DFT-r2SCAN gives Pb$_2$CdSeTe$_2$ (I$\bar{4}$m2) (with the lattice vectors of CdHg$_2$SeTe$_2$) an avg. NN distance r$_{NN}$ of 2.718 Å and an average distance from the Pb site to its 4 nearest neighbors of 2.850 Å.
PET-OMat-S+D3(BJ) (machine-learned potential) predicts that Zn5S4Te (I-4) (remark: without LO-TO splitting) has a highest optical phonon frequency at Γ of 328 cm^-1.
rVV10 predicts that NbW$_3$C$_4$ (Cmm2) has a DOS within ~0.2 eV of E$_F$ of 0.392 states/eV per atom.
Experiment gives ZnLiAs (F-43m) at ambient pressure a band gap of 1.51 eV. GLLB-SC predicts that half-Heusler ZnLiAs (external pressure of 6 GPa) has a calculated direct band gap of 1.808 eV.